When the capture of a free electron by vapor-phase Zn(OH)2 with dissociation to Zn(OH)⁻ + OH is calculated with ωB97M-V//ωB97X-D3(BJ) (remark: not checked against measurements), the thermochemical threshold energy at 0 K is 2.63 eV.

We ran ωB97M-V//ωB97X-D3(BJ) on the gas-phase dissociative ionization e⁻ + Ru(EtCp)Et → RuEt + EtCp⁺ + 2 e⁻ (remark: not checked against measurements; a species has a lower, rearranged form; a ground state's spin is unsure) and found that its thermochemical threshold energy at 0 K is 12.18 eV.

When the gas-phase ion-pair formation e⁻ + CoI3 → CoI2⁺ + I⁻ + e⁻ is calculated with PBE0-D3(BJ)//ωB97X-D3(BJ) (remark: not checked against measurements; a ground state's spin is unsure), the thermochemical threshold energy at 0 K is 7.30 eV.

When the gas-phase dissociative ionization e⁻ + Ga(MeCp)Me2 → Ga(MeCp)Me + CH3⁺ + 2 e⁻ is calculated with B2GP-PLYP-D3(BJ)//ωB97X-D3(BJ) (remark: not checked against measurements), the thermochemical threshold energy at 0 K is 12.89 eV.

We ran PBE0-D3(BJ)//ωB97X-D3(BJ) on the gas-phase ion-pair formation e⁻ + Ru(chd) → Ru⁻ + chd⁺ + e⁻ (chd: 1,3-cyclohexadiene) (remark: not checked against measurements; an atom's spin-orbit lowering may be too small) and found that its thermochemical threshold energy at 0 K is 9.27 eV.

When the gas-phase ion-pair formation e⁻ + LaMe → La⁺ + CH3⁻ + e⁻ is calculated with PBE0-D3(BJ)//ωB97X-D3(BJ) (remark: not checked against measurements; an atom's spin-orbit lowering may be too small), the thermochemical threshold energy at 0 K is 8.19 eV.

We ran ωB97M-V//ωB97X-D3(BJ) on the gas-phase DI process e⁻ + MoF4(NH2) → 2e⁻ + MoF4⁺ + NH2 (remark: not checked against measurements) and found that its thermochemical threshold energy at 0 K is 12.49 eV.

We ran r2SCAN-D4//ωB97X-D3(BJ) on the gas-phase dissociative ionization e⁻ + As(vinyl)2 → As(vinyl) + C2H3⁺ + 2 e⁻ (remark: not checked against measurements) and found that its thermochemical threshold energy at 0 K is 11.72 eV.

When the gas-phase ion-pair formation e⁻ + MoCp2(NH2)2 → MoCp(NH2)2⁺ + Cp⁻ + e⁻ is calculated with ωB97M-V//ωB97X-D3(BJ) (remark: not checked against measurements; a ground state's spin is unsure), the thermochemical threshold energy at 0 K is 6.53 eV.

When the ionizing electron–CoH(CO)3 collision producing CoH(CO)2 + CO⁺ + 2e in the gas phase is calculated with r2SCAN-D4//ωB97X-D3(BJ) (remark: not checked against measurements; the double hybrid and the other functionals disagree), the thermochemical threshold energy at 0 K is 15.75 eV.

We ran r2SCAN-D4//ωB97X-D3(BJ) on the gas-phase EI fragmentation POCl + e⁻ → [PO]⁺ + Cl + 2e⁻ (remark: not checked against measurements) and found that its thermochemical threshold energy at 0 K is 12.45 eV.

When the gas-phase dissociative electron attachment e⁻ + CoCp(CNMe) → Co(CNMe)⁻ + Cp (CNMe: methyl isocyanide) is calculated with PBE0-D3(BJ)//ωB97X-D3(BJ) (remark: not checked against measurements; the double hybrid and the other functionals disagree; a ground state's spin is unsure), the thermochemical threshold energy at 0 K is 3.33 eV.

When the electron-induced loss of a singly charged chlorine cation from gas-phase SCl2 leaving neutral SCl and 2 free electrons is calculated with B2GP-PLYP-D3(BJ)//ωB97X-D3(BJ) (remark: not checked against measurements), the thermochemical threshold energy at 0 K is 15.35 eV.

When the gas-phase dissociative electron attachment e⁻ + OBr2 → BrO + Br⁻ is calculated with PBE0-D3(BJ)//ωB97X-D3(BJ) (remark: not checked against measurements), the thermochemical threshold energy at 0 K is -2.06 eV.

When the gas-phase ion-pair formation e⁻ + ZrCp(NMe2)3 → ZrCp(NMe2)2⁺ + NMe2⁻ + e⁻ is calculated with B2GP-PLYP-D3(BJ)//ωB97X-D3(BJ) (remark: not checked against measurements), the thermochemical threshold energy at 0 K is 8.35 eV.

When Cl⁻ production by DEA to gas-phase GeCl3(OAc) with GeCl2(OAc) as the neutral fragment is calculated with B2GP-PLYP-D3(BJ)//ωB97X-D3(BJ) (remark: not checked against measurements), the thermochemical threshold energy at 0 K is 0.26 eV.

We ran CCSD(T)//ωB97X-D3(BJ) on the gas-phase ion-pair formation e⁻ + Hf(OH)3 → Hf(OH)2⁺ + OH⁻ + e⁻ (remark: not checked against measurements) and found that its thermochemical threshold energy at 0 K is 10.29 eV.

We ran ωB97M-V//ωB97X-D3(BJ) on the dissociative attachment of a free electron to AsH2(NH2) (gas phase, products AsH(NH2)⁻ and H) (remark: not checked against measurements) and found that its thermochemical threshold energy at 0 K is 2.09 eV.

When the gas-phase dissociative electron attachment e⁻ + ScCl2(NEtMe) → ScCl2 + NEtMe⁻ is calculated with B2GP-PLYP-D3(BJ)//ωB97X-D3(BJ) (remark: not checked against measurements), the thermochemical threshold energy at 0 K is 3.52 eV.

We ran r2SCAN-D4//ωB97X-D3(BJ) on the gas-phase DI process e⁻ + TiCl(NH2)3 → 2e⁻ + TiCl(NH2)2⁺ + NH2 (remark: not checked against measurements) and found that its thermochemical threshold energy at 0 K is 10.62 eV.

We ran ωB97M-V//ωB97X-D3(BJ) on the ionizing electron–AlCl3(PH3) collision producing AlCl3 + PH3⁺ + 2e in the gas phase (remark: not checked against measurements) and found that its thermochemical threshold energy at 0 K is 10.58 eV.

When dissociative electron attachment to gas-phase PtO producing Pt⁻ and O is calculated with ωB97M-V//ωB97X-D3(BJ) (remark: not checked against measurements; includes a large, rough spin-orbit shift), the thermochemical threshold energy at 0 K is 1.93 eV.

When the gas-phase dissociative electron attachment e⁻ + Hf(OMe)4(PH3) → Hf(OMe)3(PH3)⁻ (as loosely held pieces) + OCH3 is calculated with B2GP-PLYP-D3(BJ)//ωB97X-D3(BJ) (remark: not checked against measurements), the thermochemical threshold energy at 0 K is 4.83 eV.

When the gas-phase EI fragmentation WO2H + e⁻ → [W(O)H]⁺ + O + 2e⁻ is calculated with ωB97M-V//ωB97X-D3(BJ) (remark: not checked against measurements), the thermochemical threshold energy at 0 K is 15.15 eV.

When the gas-phase ion-pair formation e⁻ + Mg(OH)(OiPr) → Mg(OH)⁻ + OiPr⁺ (rearranged) + e⁻ is calculated with ωB97M-V//ωB97X-D3(BJ) (remark: not checked against measurements), the thermochemical threshold energy at 0 K is 8.50 eV.

We ran PBE0-D3(BJ)//ωB97X-D3(BJ) on the gas-phase ion-pair formation e⁻ + InCl2(OSiMe3) → InCl(OSiMe3)⁺ + Cl⁻ + e⁻ (remark: not checked against measurements) and found that its thermochemical threshold energy at 0 K is 7.61 eV.

When the gas-phase dissociative electron attachment e⁻ + SiMe2Br → SiMeBr + CH3⁻ is calculated with CCSD(T)//ωB97X-D3(BJ) (remark: not checked against measurements), the thermochemical threshold energy at 0 K is 2.30 eV.

When the dipolar dissociation (DD) channel e⁻ + WCl5(NH2) → Cl⁻ + [WCl4(NH2)]⁺ + e⁻ (gas phase) is calculated with PBE0-D3(BJ)//ωB97X-D3(BJ) (remark: not checked against measurements), the thermochemical threshold energy at 0 K is 6.71 eV.

When the dipolar dissociation (DD) channel e⁻ + BI2 → I⁻ + [BI]⁺ + e⁻ (gas phase) is calculated with B2GP-PLYP-D3(BJ)//ωB97X-D3(BJ) (remark: not checked against measurements), the thermochemical threshold energy at 0 K is 8.38 eV.

When the gas-phase dissociative ionization e⁻ + RuF(OH) → RuF⁺ + OH + 2 e⁻ is calculated with r2SCAN-D4//ωB97X-D3(BJ) (remark: not checked against measurements), the thermochemical threshold energy at 0 K is 12.43 eV.

When the gas-phase dissociative electron attachment e⁻ + LiCp → Li + Cp⁻ is calculated with B2GP-PLYP-D3(BJ)//ωB97X-D3(BJ) (remark: not checked against measurements), the thermochemical threshold energy at 0 K is 1.82 eV.

When the gas-phase dissociative electron attachment e⁻ + SeCl(OMe) → SeCl⁻ + OCH3 is calculated with B2GP-PLYP-D3(BJ)//ωB97X-D3(BJ) (remark: not checked against measurements), the thermochemical threshold energy at 0 K is -0.06 eV.